compound	symmetry	system	functional	ground-state Bader charge of S [e]	S Bader charge variation ΔQ with respect to the perfect lattice [e]
molybdenite (MoS2)	P63/mmc	H at an interstitial site (H_i), 2H polytype, at the measured lattice, charge +1, atom: S with 1 H at 1.37 Å and 3 Mo at 2.37 Å, 1.4 Å from the defect	DFT-r2SCAN	-0.50	0.12